DFT results

r2SCAN predicts that Al$_8$Au$_4$CaSi in I4/mmm has a colour CIELAB (L*) of 67, a colour CIELAB (a*) of 2, a colour CIELAB (b*) of -9 and a colour CIELAB (C*) of 9.

r2SCAN+rVV10 predicts that Se$_2$O$_5$ (diselenium pentoxide) in P2$_1$/c has a distance to the next valence band of 0.00 eV.